[r2SCAN with HSE06 band edges] Sr₂GaNbO₆ (I4/m), O-site N, 4e site (0, 0, 0.25): spectral width of the emission at room temperature (e⁻ capture, initial q = 0) = 0.72 eV
[r2SCAN with HSE06 band edges] Ga3Al2P3S3 (Pmm2), Mg on Al's site (remark: further charges may be stable): spectral width of the emission at room temperature (e⁻ capture, initial q = 0) = 0.44 eV
[r2SCAN+rVV10 with HSE06 band edges] Ba3Si2As4 (C2/c), As vacancy, site 8f at 0.24 0.43 0.25 (remark: further charges may be stable): spectral width of the emission at room temperature (e⁻ capture, initial q = +3) = 0.43 eV
[r2SCAN with HSE06 band edges] cubic ScF₃, Sc-site Ti: emission FWHM at room temperature for hole capture in charge state 0 = 0.88 eV
[r2SCAN with HSE06 band edges] Zn4P6N12S (I-43m), S vacancy (remark: further charges may be stable): emission FWHM at room temperature for hole capture in charge state +1 = 0.69 eV
[r2SCAN with HSE06 band edges] ZnBe₂S₃ (Fdd2), S-site F, site multiplicity 16, Wyckoff letter b, coordinates 0.02, 0.42, 0.62: emission FWHM at room temperature for hole capture in charge state -1 = 0.49 eV
[r2SCAN with HSE06 band edges] CaGe₂O₅ (P-1), Ca-on-Ge antisite, Wyckoff position 1a (0, 0, 0): spectral width of the emission at room temperature (e⁻ capture, initial q = -1) = 0.75 eV
[r2SCAN+rVV10 with HSE06 band edges] SrThBr₆ (Pmma), Sr-site Li (remark: further charges may be stable): spectral width of the emission at room temperature (e⁻ capture, initial q = 0) = 0.62 eV